Pca2₁ ZrO$_2$ with 12.5% Y on cation sites, compensated by vacancies on 3.12% of O sites (ε$_{biax}$ = -2%, (001) film, one Zr$_{28}$Y$_4$O$_{62}$ SQS, monodomain, axes: 1 long, 3 along P (P = 0 in fluorite)) was studied in r²SCAN+rVV10 (remark: a more distorted form of the stress-free polar phase is lower; linear only in small strains), where its clamped-ion elastic constant C33 equals 444 GPa.